Calculated properties

formula; space group; method; work function φ [eV]
AgAu4 (101) surface; I4/m; r2SCAN; 4.61